DFT results

At the hybrid DFT (HSE06) level, V2SiO6 (P4_2/mnm) shows a volume of 9 Å³ per atom.

At the HSEsol level, Al2GeS (I-42d) shows a calculated least direct gap of 2.05 eV, a calculated band gap with spin-orbit coupling of 1.66 eV, a density of 3.06 g/cm³ and an energy above competing phases of 52 meV/atom.

According to r²SCAN+D4, HfPtGe (Pnma) has a bulk modulus of 194 GPa.

According to DFT (r2SCAN), IrO2 (Pnma) has a formation energy of -0.8 eV per atom. As measured, IrO2 (tetragonal, P42/mnm) has a formation enthalpy of -249.4 kJ/mol (298 K).

At the hybrid DFT (HSE06) level, Os2TaIn (Fm-3m) shows a calculated band gap of 0.2 eV.

At the DFT (r2SCAN) level, Ga2RuO5 (R-3m) shows a density of 5.84 g/cm³, an energy above competing phases of 219 meV/atom, a cohesive energy of 4.81 eV/atom and a states at Fermi level of 0.10 per eV per atom.

At the HSE06+D3 level, C6H2O2N4Se9S2 (C2) shows a calculated band gap of 2.2 eV.

At the DFT (r2SCAN) level, Mg5B4 (P-6m2) shows a formation energy of -0.1 eV per atom.

At the r²SCAN+U level, Cu3(AsO4)2 (P-1) shows a formation energy of -1.2 eV per atom. Experiment gives Cu3(AsO4)2 (P21/c) a formation enthalpy of -1522.6 kJ/mol (298 K).

At the r²SCAN+rVV10 level, Sb2SiSe5 (P21/c) shows a formation energy of -0.3 eV per atom.

At the DFT (r2SCAN) level, IrIn2 (Fm-3m) shows a density of 10.93 g/cm³, an energy above competing phases of -17 meV/atom, a cohesive energy of 4.26 eV/atom and a states at Fermi level of 0.49 per eV per atom.

According to r²SCANh, Ba3P2F4 (C222) has a volume of 23 Å³ per atom.

According to r²SCAN+U, NiGaO3 (Ibca) has a formation energy of -1.5 eV per atom.

At the r²SCAN+rVV10 level, Sr3(BO3)2 (R-3c) shows a formation energy of -3.1 eV per atom.

According to r²SCAN+rVV10, Fe2HfSe4 (P-1) has a density of 6.17 g/cm³, an energy above competing phases of 22 meV/atom and a cohesive energy of 4.76 eV/atom.

At the r²SCAN+rVV10 level, the (0001) surface of CrSe2 (P-3m1) shows a surface energy of 0.3 J/m².

According to r²SCAN+rVV10, Ag5PO4 (I-4) has a density of 7.40 g/cm³, an energy above competing phases of 158 meV/atom, a cohesive energy of 3.92 eV/atom and a states at Fermi level of 0.04 per eV per atom.

At the DFT (r2SCAN) level, Ta3Nb2Fe7 (P-3m1) shows a formation energy of 0.0 eV per atom.

At the DFT (r2SCAN) level, Sr2CaSi2O7 (P-42_1m) shows a formation energy of -3.3 eV per atom.

According to DFT (r2SCAN), FeSi (010) (P2_1/c) has a surface energy of 1.9 J/m².

According to DFT (r2SCAN), LiMn2Al (F-43m) has a net magnetic moment of 0.0 μB per atom.

According to r²SCAN+U, CrVO4-type TiPO4 (Cmcm) has a density of 3.50 g/cm³ and an energy above competing phases of -45 meV/atom.

At the DFT (r2SCAN) level, InTa2N2 (Amm2) shows a density of 11.78 g/cm³, an energy above competing phases of 53 meV/atom, a cohesive energy of 6.61 eV/atom and a states at Fermi level of 0.17 per eV per atom.

At the DFT (r2SCAN) level, zinc-blende BeO (110) shows a surface energy of 1.7 J/m².

According to r²SCAN+rVV10, CoScVS4 (Cm) has a net magnetic moment of 0.0 μB per atom.

According to hybrid DFT (HSE06), K2Si2O5·3H2O (R32) has a calculated band gap of 6.2 eV.

At the DFT (r2SCAN) level, Cu3Si3B2 (P1) shows a formation energy of 0.1 eV per atom.

According to DFT (r2SCAN), Co2Pd7Te6 (C2) has a bulk modulus of 80 GPa.

According to r²SCAN+rVV10, Mg5P2Te2 (R-3m) has a formation energy of -0.9 eV per atom.

According to r²SCAN+rVV10, Ir2WTe6 (Cm) has a formation energy of -0.2 eV per atom.

At the hybrid DFT (HSE06) level, Au2HgAs2 (Cmcm) shows a calculated band gap of 0.6 eV.

At the r²SCAN+rVV10 level, SrBr2Cl4 (Cmce) shows a net magnetic moment of 0.0 μB per atom.